First-principles data

MnFe2 (space group #164), biaxial ε∥ = -0.75%, (0001) plane / PBE / ε⊥ (normal to the (0001) plane): 0.517 %
Cd3HgSTe3 (space group #160) / MACE-MPA-0 (machine-learned potential) / average volume per atom: 34 Å3/atom